Calculated properties

* monoclinic Ti<sub>2</sub>Sn<sub>2</sub>S<sub>5</sub>Te<sub>3</sub> (#6), -2.4% (001) biaxial strain: PBE+D3(BJ) density of states within about 0.4 eV of the Fermi level 0.370 states/eV per atom, energy relative to the unstrained cell 10.80 meV/atom, mean in-plane stress, positive in tension -2.998 GPa
* Co3PdSi8 (C2/m): LDA density of states within about 0.4 eV of the Fermi level 0.287 states/eV per atom